Computed values

According to DFT (r2SCAN), orthorhombic YScCo2Al in Imm2 has a C44 of 23.2 GPa, a C55 of 43.2 GPa and a C66 of 39.3 GPa.

According to r²SCAN+rVV10, monoclinic C5H5NCl2 in P21/m has a C44 of 4.0 GPa, a C55 of 17.3 GPa, a C66 of 7.9 GPa, a C15 of -7.1 GPa, a C25 of 0.3 GPa and a C35 of -15.5 GPa.

At the r²SCAN+U level, triclinic Co2Ti3Sb(PO4)6 in P1 shows a C45 of -6.7 GPa, a C46 of 3.9 GPa and a C56 of 6.6 GPa.

At the DFT (r2SCAN) level, cubic Mn23C6 in Fm-3m shows a C11 of 299 GPa, a C12 of 84.9 GPa and a C44 of 107 GPa.

According to DFT (r2SCAN), D03 Fe3Co has a C11 of 300 GPa, a C12 of 154 GPa and a C44 of 124 GPa.

According to DFT (r2SCAN), orthorhombic K3AuSn4 in Pmmn has a C11 of 24.7 GPa, a C12 of 10.4 GPa, a C13 of 6.9 GPa, a C22 of 22.1 GPa, a C23 of 8.5 GPa and a C33 of 68.2 GPa.

At the DFT (r2SCAN) level, CrRhZnGa in F-43m shows a C11 of 197 GPa, a C12 of 136 GPa and a C44 of 118 GPa.

According to DFT (r2SCAN), tetragonal Ga3Ge in P4/mmm (remark: elastically unstable) has a C11 of 84.2 GPa, a C12 of 29.7 GPa, a C13 of 55.5 GPa, a C33 of 94.2 GPa, a C44 of -12.6 GPa and a C66 of 1.5 GPa.